At the HSE06 hybrid DFT level, tetragonal NaMg2InSe4 (I-42m) shows a volume of 28.4 Å³ per atom.

At the GGA-PBEsol level, tetragonal HfSc3Ta4Ga4 (I4mm) (-1.5% axial strain in the [100] direction) (remark: without LO-TO splitting) shows a highest zone-center phonon of 250 cm⁻¹.